Compound & Space group & Case & Functional & Remark & Result \\
\hline
zirconium disilicide & Cmcm & - & r2SCAN & - & electronic DOS in a window of about ±0.2 eV centered on the Fermi energy 0.197 states/eV per atom \\
2H-niobium(IV) sulfide & P63/mmc & two-dimensional (2D) nanosheet, 4-layer & LDA & - & electronic DOS in a window of about ±0.2 eV centered on the Fermi energy 0.857 states/eV per atom \\
Ni2LaSi2 & - & slab cut parallel to the (100) plane, about 8 Å thick, orientation given in the ordered crystal's axes, with strontium in place of the outermost lanthanum & PBEsol & doubtful & electronic DOS in a window of about ±0.2 eV centered on the Fermi energy 0.579 states/eV per atom \\
SnMn3 & P63/mmc & (0001) surface, film 8.5 angstroms in thickness & r2SCAN+rVV10 & - & electronic DOS in a window of about ±0.2 eV centered on the Fermi energy 0.923 states/eV per atom; near-EF spin polarization -37.52 %; largest single-site spin moment (m_max) 3.515 μ_B \\
Ag3O4 & P21/c & (010) surface, 13.8 Å film & PBEsol & - & electronic DOS in a window of about ±0.2 eV centered on the Fermi energy 0.579 states/eV per atom \\
CdI2-type platinum(IV) selenide & - & - & LDA & - & electronic DOS in a window of about ±0.2 eV centered on the Fermi energy 0.259 states/eV per atom \\
inverse Heusler CoMn2Si & F-43m & (110) surface, film 7.9 angstroms in thickness & r2SCAN & - & electronic DOS in a window of about ±0.2 eV centered on the Fermi energy 0.660 states/eV per atom; near-EF spin polarization -35.35 %; largest single-site spin moment (m_max) 3.591 μ_B \\
Co2PAs & Pmn21 & (010) surface, 10.4 Å film & PBEsol & - & electronic DOS in a window of about ±0.2 eV centered on the Fermi energy 0.696 states/eV per atom \\
Ta2Te & P4/nmm & two-dimensional (2D) nanosheet, 2-layer & LDA & - & electronic DOS in a window of about ±0.2 eV centered on the Fermi energy 0.722 states/eV per atom \\
VScB2 & P21/m & (010) surface, film 4.6 angstroms in thickness & PBE & - & electronic DOS in a window of about ±0.2 eV centered on the Fermi energy 0.614 states/eV per atom \\
Al2Cd & - & slab cut parallel to the (100) plane, slab thickness ca. 7 Å, Miller indices {110} in the underlying cubic lattice, Zn substitution at the outermost Cd positions & PBEsol & - & electronic DOS in a window of about ±0.2 eV centered on the Fermi energy 0.414 states/eV per atom \\
θ-tantalum(III) nitride & - & (11-20) surface, film 13.3 angstroms in thickness & PBE & - & electronic DOS in a window of about ±0.2 eV centered on the Fermi energy 0.383 states/eV per atom \\
Fe2SSe & P4mm & sheet, 1 layer & PBE+D3(BJ) & doubtful & electronic DOS in a window of about ±0.2 eV centered on the Fermi energy 0.603 states/eV per atom \\
hafnium disilicide & - & slab cut parallel to the (110) plane, thickness ≈ 11 Å, Ti substituted for the outermost Hf & PBEsol & doubtful & electronic DOS in a window of about ±0.2 eV centered on the Fermi energy 0.351 states/eV per atom \\
PbGe & F-43m & (110) surface, 9.1 Å film & r2SCAN & doubtful & electronic DOS in a window of about ±0.2 eV centered on the Fermi energy 0.137 states/eV per atom \\
VSnSe4 & P2/m & - & PBE+D3(BJ) & - & electronic DOS in a window of about ±0.2 eV centered on the Fermi energy 0.563 states/eV per atom; near-EF spin polarization 50.75 %; largest single-site spin moment (m_max) 0.937 μ_B \\
Al2NiPt & Pmn21 & (100) surface, film 6.2 angstroms in thickness & PBE & - & electronic DOS in a window of about ±0.2 eV centered on the Fermi energy 0.459 states/eV per atom \\
TlNi2S2 & I4/mmm & (101) surface, film 10.7 angstroms in thickness & PBEsol & - & electronic DOS in a window of about ±0.2 eV centered on the Fermi energy 0.906 states/eV per atom \\
6R-TaSe2 & R3m & sheet, 4 layers & r2SCAN & - & electronic DOS in a window of about ±0.2 eV centered on the Fermi energy 0.613 states/eV per atom \\
Ni2HfSi2 & I4/mmm & (100) surface, film 7.5 angstroms in thickness & revPBE & - & electronic DOS in a window of about ±0.2 eV centered on the Fermi energy 0.861 states/eV per atom \\
W3GeSi5 & Cm & (010) surface, 6.8 Å film & PBE & - & electronic DOS in a window of about ±0.2 eV centered on the Fermi energy 0.677 states/eV per atom \\
diiron carbide & Pnnm & (001) surface, film 5.6 angstroms in thickness & PBE & - & electronic DOS in a window of about ±0.2 eV centered on the Fermi energy 0.822 states/eV per atom; near-EF spin polarization -62.03 %; largest single-site spin moment (m_max) 2.235 μ_B \\
Ag2CuIn & I-4m2 & (100) surface, 6.1 Å film & PBEsol & doubtful & electronic DOS in a window of about ±0.2 eV centered on the Fermi energy 0.330 states/eV per atom \\
PdAu & R-3m & (11-20) surface, 4.2 Å film & PBE & - & electronic DOS in a window of about ±0.2 eV centered on the Fermi energy 1.026 states/eV per atom \\